Computed values

Task: estimate the DFT-HSE06 result for CdAgNaSiS2Se2 (P1).
Answer: calculated smallest direct gap 2.483 eV

Task: estimate the DFT-HSE06 result for Zn2NiFe (P4/mmm).
Answer: bulk modulus 115 GPa